First-principles data

Task: estimate the r2SCAN meta-GGA result for a niobium–strontium defect pair (Nb_Zr–Sr_Zr) in monoclinic zirconia (charge state -1).
Answer: Bader charge of one O atom 0.7 Å from the defect center -1.17 e, Bader charge of one O atom 2.4 Å from the defect center -1.32 e, Bader charge of one O atom 2.5 Å from the defect center -1.28 e, Bader charge of one O atom 2.6 Å from the defect center -1.29 e, Bader charge of one Zr atom 2.8 Å from the defect center 2.65 e and net Bader charge of one oxygen atom located 2.9 Å from the center of the defect, for the lower-valued of 2 kinds of site there -1.34 e

Q: What does r2SCAN on r2SCAN+rVV10 geometries give for an O atom (in C3H8AlO2; bonded to C and Al; accepting 2 H bonds from O) of the adsorbed product of the step O-AlMe(OiPr)* + H2O → O-Al(OH)(OiPr)* + CH4 (earlier: AlMe2(OiPr) monomer binds at O-H and loses Me as CH4) on hydroxylated hexagonal La₂O₃(0001) (10.0 OH/nm²) (θ = 0.83 nm⁻²) (remark: one of several forms of this termination; the surface is metastable, as it has a lower form; the product may have lower forms)?
A: The ground-state partial charge on O from Bader analysis is -1.38 e.

Task: estimate the r2SCAN on r2SCAN+rVV10 geometries result for a surface O atom (bonded to 2 Hf, and to Si of the adsorbate; level with the adsorbate-free surface's top heavy atom) beside reacted Si2H6 (split into H5Si2 (on Hf and O) and H (on Hf)) on bare m-HfO₂(001) surface (θ = 0.95 nm⁻²) (remark: the surface is metastable, as it has a lower form; other products may be lower).
Answer: ground-state partial charge on O from Bader analysis -1.51 e and atoms-in-molecules (AIM) charge on O with the core vacancy present and its charge counted -0.89 e

Task: estimate the r2SCAN meta-GGA result for a germanium–vacancy defect pair (Ge_Y–V_O) in cubic yttrium oxide (net charge +3, at the Y lattice position having 6 O atoms 2.25 to 2.33 Å away).
Answer: Bader charge of one O atom 3.3 Å from the defect center -1.48 e, q_Bader(O) averaged over 2 atoms 3.6 Å from the defect center -1.47 e, Bader charge of one O atom 4.1 Å from the defect center -1.47 e, Bader charge of one O atom 4.4 Å from the defect center -1.47 e, Bader charge of one O atom 4.5 Å from the defect center -1.46 e and Bader charge of one Y atom 4.6 Å from the defect center 2.21 e